Simulation summary

hexagonal Ge3La2Ru6Si in P-6m2, #187, -3.6% isotropic strain within the (0001) plane by DFT (PBE) (remark: doubtful) → strain energy per atom 37.42 meV atom⁻¹
CuPt-ordered AsIn2P in R3m, #160, uniaxial strain ∥ [0001]: +1% by PBE+D3(BJ) → strain energy per atom 0.795 meV atom⁻¹, σ (uniaxial, tension positive) 0.936 GPa
β-tridymite SiO2 in P63/mmc, +2.25% shear strain between [0001] and [1-100] by non-SCC DFTB (tight binding) → strain energy per atom 1.217 meV atom⁻¹, shear stress 1.069 GPa
trigonal MgO4Zn3 in P3m1, #156, -1% isotropic strain within the (0001) plane by DFT-LDA → strain energy per atom 1.554 meV atom⁻¹, mean biaxial stress (tension positive) -2.201 GPa